Calculated properties

TaW2Mo2 (R-3m), (0001) surface plane, film 4.6 angstroms in thickness by vdW-DF-cx -> work function φ 3.6 eV
BaRhPdSb2, film with its surfaces parallel to the (100) planes, with a thickness of about 9 Å, orientation given in the ordered crystal's own axes by HSE -> work function φ 3.9 eV
Hf3Rh2PdGaAl2 (Amm2), (010) surface plane, film 18.6 angstroms in thickness by r2SCAN+D3(BJ)-ATM+SOC -> work function φ 4.2 eV
TiPd2Sn (I4/mmm), (100) surface plane, film 4.3 angstroms in thickness by rev-vdW-DF2 -> work function φ 4.4 eV
TaNi3 (P63/mmc), (10-10) surface plane, film 8.8 angstroms in thickness by r²SCAN -> work function φ 4.6 eV
CaAuInGa (C2/m), (100) surface plane, film 10.4 angstroms in thickness by GGA-PBEsol -> work function φ 3.2 eV
CaCu2GaGe (Imm2), (010) surface plane, film 12.2 angstroms in thickness by GGA-PBEsol -> work function φ 3.8 eV
Pd4Au5 (I4/mmm), (100) surface plane, film 8.5 angstroms in thickness by GGA-PBEsol -> work function φ 5.1 eV
UVC2 (Pnma), (100) surface plane, film 5.5 angstroms in thickness by PBEsol+SOC -> work function φ 3.6 eV
Sc2ZnAl2 (P4/mbm), (100) surface plane, film 9.8 angstroms in thickness by HSE -> work function φ 3.5 eV
MnCo5Ga6 (Immm), (001) surface plane, film 6.0 angstroms in thickness by r²SCAN (remark: doubtful) -> work function φ 4.7 eV
Fe2ZnAl (I-4m2), (100) surface plane, film 7.2 angstroms in thickness by r2SCAN+rVV10 -> work function φ 4.6 eV